DFT results

BiSb2Te3 (P-3m1, #164); r²SCAN+rVV10; phonon mean free path at which the normalized cumulative κ_L reaches 0.5 (BTE with r2SCAN, T = 300 K): 11.6 nm; four-phonon contribution to the total scattering rate of heat-carrying phonons at 300 K (BTE, r2SCAN): 11.8 %
Na3Ba2Si2 (Cmmm, #65); DFT-r2SCAN; G-modulus: 10 GPa; Young's modulus: 25 GPa
Ba3Ga4O9 (P-1, #2); DFT-HSE06; calculated E_gap: 4.68 eV
Ti2Si2O7 (C2/m, #12); r²SCANh; calculated E_gap: 2.39 eV
PdSeS (P212121, #19); Boltzmann equation in r²SCAN+rVV10; relative coherence contribution to the lattice thermal conductivity at 300 K (BTE, r2SCAN): 0.59 %; ratio of maximum to minimum directional lattice thermal conductivity at 300 K from the Boltzmann transport equation with the r2SCAN functional: 9.22; lowest directional κ_L at 300 K (r2SCAN+vdW): 2.13 W/(m K); mean phonon Γ/ω (r2SCAN+vdW, 300 K): 0.7 %; average lattice thermal conductivity at 300 K from the Boltzmann transport equation with r2SCAN: 12.83 W/(m K)
BaCu (P63/mmc); rev-vdW-DF2; magnetic moment per atom: 0.00 Bohr magnetons per atom
InSbTe2 (R-3m, #166), (10-14) facet; r²SCAN+rVV10; surface energy γ: 0.35 J/m^2
LaGaOSe2 (Pca21, #29); DFT-r2SCAN; highest principal lattice thermal conductivity (LTC) at 300 K from an r2SCAN phonon BTE calculation: 5.25 W/(m K)
CaCuGe (P-6m2, #187), (11-22) facet; DFT-r2SCAN; E_vac − E_F: 3.03 eV
LuZrN2 (R-3m, #166); DFT-r2SCAN; formation energy: -2.02 eV/atom
In4GeSb2Te (I-42m, #121), (211) facet; DFT-r2SCAN; surface energy γ: 0.51 J/m^2
Ta5N6 (P63/mcm, #193), (10-12) facet; DFT-r2SCAN; surface energy γ: 2.11 J/m^2